Computed values

According to r2SCAN+rVV10, a gain peak (mostly the bend of OH bonded to Al and Si) in the infrared difference spectrum (after less before, reacting groups only, field normal to the surface, 20 cm-1 line width) of the step O-SiMe3* + AlMe3 → O-AlMe2* + SiMe4 (earlier: SiMe3(NMe2) binds at O-H and loses NMe2 as HNMe2) on α-cristobalite SiO2(101) with a single-silanol density of 4.9 nm⁻² (1.6 nm² supercell) (remark: not checked against measurements; the product may have lower forms) has an IR intensity gain per cell, expressed as a single line of equal peak height of 120 km/mol. According to r2SCAN+rVV10, a gain peak (mostly the Ge-H stretch of GeH bonded to Ge and two Si) in the infrared difference spectrum (after less before, reacting groups only, field normal to the surface, 20 cm-1 line width) of the step Ge2H6(g) → Ge2H5* + H* (at the two atoms of one dimer (bare Ge and bare Ge)) on otherwise H-covered Si(001)-2×1 (2.4 nm² cell) (remark: not checked against measurements; the product may have lower forms) has an IR intensity gain per cell, expressed as a single line of equal peak height of 18 km/mol.